First-principles data

Calculations on the (10-10) surface of Pd6SiSb2 (P-62m) (12.1 Å film) with LDA yield a work function of 4.8 eV.

With PBEsol, we obtain for a (110) slab of GeIn$_2$ (No. 225) (7.2 Å film) a work function of 4.2 eV.